crystal; system; functional; remark; result
a-InGaZnO₄ (cooling rate 3 K/ps); O atom (bonded to 1 Ga and 3 Zn at 1.85 to 2.27 Å), no defects, quench #7; r2SCAN with semicore states; "such values missed their lab check; a learned potential made the glass"; quadrupole coupling C_Q of ¹⁷O 1.94 MHz
amorphous phase of In-Ga-Zn-O with 5:1:6 cation stoichiometry; "O atom (bonded to 1 In and 3 Zn; 3.68 Å from the defect) at an O vacancy (charge +2; the missing O was bonded to 3 In; nearest metals In at 2.3 Å, In at 2.5 Å, In at 3.0 Å, In at 3.2 Å and In at 3.3 Å)"; LAK on r2SCAN geometries; "such values missed their lab check; a learned potential made the glass; includes a lasting rearrangement of the glass"; quadrupole coupling C_Q of ¹⁷O -1.39 MHz
amorphous phase of In-Ga-Zn-O with 2:2:1 cation stoichiometry; "O atom (bonded to 1 In and 2 Ga; 3.94 Å from the defect) at interstitial H (charge -1; as H on metal; nearest metals Ga at 1.5 Å, Ga at 2.5 Å, In at 2.6 Å, In at 3.0 Å and In at 3.1 Å)"; DFT-r2SCAN; "such values missed their lab check; a learned potential made the glass; usually not the lowest form at this charge; includes a lasting rearrangement of the glass"; "quadrupole coupling C_Q of ¹⁷O 3.15 MHz; field-gradient asymmetry η 0.69"
amorphous phase of In-Ga-Zn-O with 2:1:1 cation stoichiometry; "O atom (bonded to 3 In; 2.06 Å from the defect) at interstitial H (charge +1; as a hydroxyl; nearest metals Zn at 2.5 Å, In at 2.6 Å, In at 2.7 Å, In at 2.9 Å and In at 3.2 Å)"; HSE06 on r2SCAN geometries; "such values missed their lab check; a learned potential made the glass"; quadrupole coupling C_Q of ¹⁷O 4.04 MHz
Ga-Zn-O in the amorphous phase (Ga:Zn at. ratio 2:1); "O atom (bonded to 2 Ga and 1 Zn; 3.20 Å from the defect) at an O vacancy holding two H (charge +2; as one H on metal and a hydroxyl; the missing O was bonded to 3 Ga; nearest metals Ga at 1.6 Å, Ga at 2.0 Å, Ga at 2.3 Å, Zn at 3.1 Å and Ga at 3.2 Å)"; DFT-r2SCAN; "such values missed their lab check; a learned potential made the glass"; "quadrupole coupling C_Q of ¹⁷O 6.17 MHz; field-gradient asymmetry η 0.64"
amorphous In-Zn oxide (In:Zn = 5:1); O atom (bonded to 3 In and 1 Zn at 2.05 to 2.19 Å), defect-free, quenched sample 2; HSE06 on r2SCAN geometries; "such values missed their lab check; a learned potential made the glass"; quadrupole coupling C_Q of ¹⁷O -1.61 MHz
amorphous phase of In-Ga-Zn-O with 2:1:2 cation stoichiometry; "O atom (bonded to 2 In and 2 Zn; 2.51 Å from the defect) at an O vacancy (charge +2; the missing O was bonded to 1 In, 1 Ga and 1 Zn; nearest metals Zn at 2.3 Å, Ga at 2.7 Å, In at 3.0 Å, In at 3.1 Å and Ga at 3.4 Å)"; DFT-r2SCAN; "such values missed their lab check; a learned potential made the glass; the sign means little, as η is near 1"; "quadrupole coupling C_Q of ¹⁷O 2.31 MHz; field-gradient asymmetry η 0.94"
amorphous In-Ga-Zn oxide (In:Ga:Zn = 5:1:3); "O atom (bonded to 1 In, 1 Ga and 1 Zn; 4.00 Å from the defect) at interstitial H (charge +1; as a hydroxyl; nearest metals In at 2.6 Å, Zn at 2.6 Å, In at 2.6 Å, In at 2.6 Å and In at 2.7 Å)"; LAK on r2SCAN geometries; "such values missed their lab check; a learned potential made the glass"; quadrupole coupling C_Q of ¹⁷O 5.12 MHz
amorphous phase of In-Ga-Zn-O with 1:3:2 cation stoichiometry; "O atom (neighbours Ga at 1.85 Å (which has 4 O), Zn at 1.99 Å (4 O), In at 2.10 Å (5 O); 2.66 Å from the defect) at an O vacancy (charge 0; the missing O was bonded to 1 In, 1 Ga and 2 Zn; nearest metals Ga at 1.5 Å, Zn at 1.5 Å, Zn at 2.3 Å, In at 2.7 Å and Ga at 3.4 Å)"; HSE06 on r2SCAN geometries; "such values missed their lab check; a learned potential made the glass"; "quadrupole coupling C_Q of ¹⁷O 5.67 MHz; field-gradient asymmetry η 0.54"
Ga₂O₃ (amorphous); "O atom (bonded to 3 Ga; 3.43 Å from the defect) at interstitial H (charge -1; as a hydroxyl; nearest metals Ga at 2.4 Å, Ga at 2.4 Å, Ga at 2.8 Å, Ga at 3.2 Å and Ga at 3.4 Å)"; LAK on r2SCAN geometries; "such values missed their lab check; a learned potential made the glass; metals trap two of the electrons, and in HSE06 such forms are almost never as stable as charge +1; includes a lasting rearrangement of the glass"; quadrupole coupling C_Q of ¹⁷O 5.30 MHz
amorphous phase of In-Ga-Zn-O with 1:1:2 cation stoichiometry; O atom (bonded to 2 Ga and 1 Zn at 1.84 to 2.00 Å) (the higher in coupling of 2 such), no defects, quench #5; HSE06 on r2SCAN geometries; "such values missed their lab check; a learned potential made the glass"; quadrupole coupling C_Q of ¹⁷O 5.84 MHz
In-Zn-O in the amorphous phase (In:Zn at. ratio 1:3); "O atom (bonded to 3 In and 1 Zn; to 3 In and 2 Zn without the defect; 2.62 Å from the defect) at an O vacancy (charge +2; the missing O was bonded to 3 In and 1 Zn; nearest metals In at 2.0 Å, In at 2.2 Å, In at 2.6 Å, Zn at 2.8 Å and Zn at 2.9 Å)"; HSE06 on r2SCAN geometries; "such values missed their lab check; a learned potential made the glass; includes a lasting rearrangement of the glass"; quadrupole coupling C_Q of ¹⁷O 5.78 MHz